{"formula": "AlBP2", "sg": "#156", "case": "biaxially strained by +1% in the (11-20) plane", "xc": "PBEsol", "strain normal to the (11-20) plane [%]": -0.442}
{"formula": "wurtzite carborundum", "case": "biaxially strained by +0.8% in the (11-20) plane", "xc": "PBEsol", "strain normal to the (11-20) plane [%]": -0.252}
{"formula": "wurtzite boron monophosphide", "sg": "#186", "case": "biaxially strained by -3.6% in the (11-20) plane", "xc": "PBEsol", "strain normal to the (11-20) plane [%]": 1.050}
{"formula": "delta-AuSn", "sg": "#194", "case": "biaxially strained by -0.8% in the (11-20) plane", "xc": "PBEsol", "strain normal to the (11-20) plane [%]": 0.940}